First-principles data

crystal  case  functional  remark  change in zero-point energy on sublimation [kJ/mol]
solid MgNb2(C2H6O)2(OEt)12 (C2H6O has SMILES CCO)  molecular crystal, space group P-1, 1 formula unit per primitive cell, an ordered model of a disordered crystal  rev-vdW-DF2  this method missed its lab check on differences between like compounds  -4.0